r2SCAN meta-GGA predicts that Y$_2$CoIrSi$_4$ (Amm2) has a ratio of absorption cross-section to particle volume for a small sphere suspended in water at wavelengths of 400 to 700 nm of 19 μm²/μm³ and a ratio of absorption cross-section to particle volume for a small sphere suspended in water at wavelengths of 700 to 1350 nm of 7.1 μm²/μm³.